Simulation summary

- CuFeBr₄ in I-4: r2SCAN+U+rVV10 mean atoms-in-molecules (AIM) basin volume for Cu 15.0 Å^3, mean atoms-in-molecules (AIM) basin volume for Fe 12.7 Å^3, mean atoms-in-molecules (AIM) basin volume for Br 34.7 Å^3
- C₁₀H₁₇NO₃ in P2₁: r2SCAN+rVV10 mean atoms-in-molecules (AIM) basin volume for C 7.6 Å^3, mean atoms-in-molecules (AIM) basin volume for H 6.5 Å^3, mean atoms-in-molecules (AIM) basin volume for O 14.9 Å^3, mean atoms-in-molecules (AIM) basin volume for N 10.9 Å^3
- Al2TeO6 in Pnnm: DFT-r2SCAN mean atoms-in-molecules (AIM) basin volume for Al 3.3 Å^3, mean atoms-in-molecules (AIM) basin volume for Te 8.2 Å^3, mean atoms-in-molecules (AIM) basin volume for O 12.7 Å^3
- Rb₂PbZnF₆ in Fm-3m: DFT-r2SCAN mean atoms-in-molecules (AIM) basin volume for Rb 25.9 Å^3, mean atoms-in-molecules (AIM) basin volume for Pb 20.3 Å^3, mean atoms-in-molecules (AIM) basin volume for Zn 8.4 Å^3, mean atoms-in-molecules (AIM) basin volume for F 15.6 Å^3
- Hf₂AsS₂ in R-3m: r2SCAN+rVV10 mean atoms-in-molecules (AIM) basin volume for Hf 13.0 Å^3, mean atoms-in-molecules (AIM) basin volume for As 24.5 Å^3, mean atoms-in-molecules (AIM) basin volume for S 27.9 Å^3
- La₂Rh₅Cu₂Sb in P4/mbm: DFT-r2SCAN mean atoms-in-molecules (AIM) basin volume for La 18.8 Å^3, mean atoms-in-molecules (AIM) basin volume for Rh 18.3 Å^3, mean atoms-in-molecules (AIM) basin volume for Cu 11.7 Å^3, mean atoms-in-molecules (AIM) basin volume for Sb 20.7 Å^3
- YScB₄ in Immm: DFT-r2SCAN mean atoms-in-molecules (AIM) basin volume for Y 12.7 Å^3, mean atoms-in-molecules (AIM) basin volume for Sc 10.1 Å^3, mean atoms-in-molecules (AIM) basin volume for B 11.0 Å^3
- La₅Sn₃C in P6₃/mcm: DFT-r2SCAN mean atoms-in-molecules (AIM) basin volume for La 25.2 Å^3, mean atoms-in-molecules (AIM) basin volume for Sn 43.2 Å^3, mean atoms-in-molecules (AIM) basin volume for C 19.6 Å^3
- Ba₅Ru₃O₁₂ in Pnma: DFT-r2SCAN mean atoms-in-molecules (AIM) basin volume for Ba 23.8 Å^3, mean atoms-in-molecules (AIM) basin volume for Ru 9.9 Å^3, mean atoms-in-molecules (AIM) basin volume for O 13.9 Å^3
- C₁₅H₉BrClN₂O₃Re in P-1: r2SCAN+rVV10 mean atoms-in-molecules (AIM) basin volume for Cl 31.2 Å^3
- C₃H₆S₄ in P2₁/c: r2SCAN+rVV10 mean atoms-in-molecules (AIM) basin volume for C 9.4 Å^3, mean atoms-in-molecules (AIM) basin volume for H 5.5 Å^3, mean atoms-in-molecules (AIM) basin volume for S 23.8 Å^3
- Ho₃Pt₄ in R-3: DFT-r2SCAN mean atoms-in-molecules (AIM) basin volume for Ho 14.6 Å^3, mean atoms-in-molecules (AIM) basin volume for Pt 24.0 Å^3
- HgIn4I2Br2 in C2/m: r2SCAN+rVV10 mean atoms-in-molecules (AIM) basin volume for Hg 33.8 Å^3, mean atoms-in-molecules (AIM) basin volume for In 26.8 Å^3, mean atoms-in-molecules (AIM) basin volume for I 44.0 Å^3, mean atoms-in-molecules (AIM) basin volume for Br 37.0 Å^3
- La₂ScPt₃Sn₄ in P-4m2: DFT-r2SCAN mean atoms-in-molecules (AIM) basin volume for La 23.3 Å^3, mean atoms-in-molecules (AIM) basin volume for Sc 12.3 Å^3, mean atoms-in-molecules (AIM) basin volume for Pt 27.5 Å^3, mean atoms-in-molecules (AIM) basin volume for Sn 23.5 Å^3
- CaZnBr4 in Cmcm: r2SCAN+rVV10 mean atoms-in-molecules (AIM) basin volume for Ca 13.8 Å^3, mean atoms-in-molecules (AIM) basin volume for Zn 14.1 Å^3, mean atoms-in-molecules (AIM) basin volume for Br 38.6 Å^3
- Ba₇SeS₅ in Cmcm: r2SCAN+rVV10 mean atoms-in-molecules (AIM) basin volume for Ba 30.3 Å^3, mean atoms-in-molecules (AIM) basin volume for Se 46.9 Å^3, mean atoms-in-molecules (AIM) basin volume for S 36.7 Å^3
- Y₃Sc₂Al₃ in Immm: DFT-r2SCAN mean atoms-in-molecules (AIM) basin volume for Y 18.4 Å^3, mean atoms-in-molecules (AIM) basin volume for Sc 17.5 Å^3, mean atoms-in-molecules (AIM) basin volume for Al 31.8 Å^3
- L12 LuAl3 in Pm-3m: DFT-r2SCAN mean atoms-in-molecules (AIM) basin volume for Lu 15.2 Å^3, mean atoms-in-molecules (AIM) basin volume for Al 18.9 Å^3
- Y₃Mg₃IrCuGa in P-6: DFT-r2SCAN mean atoms-in-molecules (AIM) basin volume for Y 17.3 Å^3, mean atoms-in-molecules (AIM) basin volume for Mg 8.4 Å^3, mean atoms-in-molecules (AIM) basin volume for Ir 39.8 Å^3, mean atoms-in-molecules (AIM) basin volume for Cu 39.6 Å^3, mean atoms-in-molecules (AIM) basin volume for Ga 38.0 Å^3
- SnP₂O₆ (stannous metaphosphate) in P2₁/c: r2SCAN+rVV10 mean atoms-in-molecules (AIM) basin volume for Sn 24.0 Å^3, mean atoms-in-molecules (AIM) basin volume for P 2.9 Å^3, mean atoms-in-molecules (AIM) basin volume for O 16.4 Å^3
- Ca₂MnN₃ in C2/c: DFT-r2SCAN mean atoms-in-molecules (AIM) basin volume for Ca 12.3 Å^3, mean atoms-in-molecules (AIM) basin volume for Mn 8.1 Å^3, mean atoms-in-molecules (AIM) basin volume for N 15.9 Å^3
- CaPt₄Al₆ in P-6m2: DFT-r2SCAN mean atoms-in-molecules (AIM) basin volume for Ca 13.5 Å^3, mean atoms-in-molecules (AIM) basin volume for Pt 32.4 Å^3, mean atoms-in-molecules (AIM) basin volume for Al 6.8 Å^3
- Rb2Np3ZrO12 in R-3m: r2SCAN+U mean atoms-in-molecules (AIM) basin volume for Rb 32.1 Å^3, mean atoms-in-molecules (AIM) basin volume for Np 14.0 Å^3, mean atoms-in-molecules (AIM) basin volume for Zr 10.1 Å^3, mean atoms-in-molecules (AIM) basin volume for O 17.0 Å^3
- Pd₃Au in Pmmn: DFT-r2SCAN mean atoms-in-molecules (AIM) basin volume for Pd 15.1 Å^3, mean atoms-in-molecules (AIM) basin volume for Au 17.3 Å^3